Calculated properties

r2SCAN+rVV10 predicts that Si(100)-(2×1), with one OH and one H on each dimer, and every OH on the same side of the row (remark: a thin slab's edges, which may be those of its other face) has a valence band maximum relative to vacuum of -4.86 eV and a vacuum-aligned conduction band minimum of -3.55 eV. HSE06//r2SCAN+rVV10 predicts that hydroxylated α-Al2O3(0001), with 15.3 bridging OH per nm² (remark: a thin slab's edges, which may be those of its other face) has a valence band maximum relative to vacuum of -6.31 eV. HSE06//r2SCAN+rVV10 predicts that α-cristobalite SiO2(101) with 4.9 Si-CH3 per nm² (remark: a thin slab's edges, which may be those of its other face) has a valence band maximum relative to vacuum of -8.12 eV. dielectric-dependent range-separated hybrid r2SCAN gives free-standing monolayer 2H-WSe2 (remark: such values missed their lab check) a VBM relative to the vacuum level of -5.77 eV.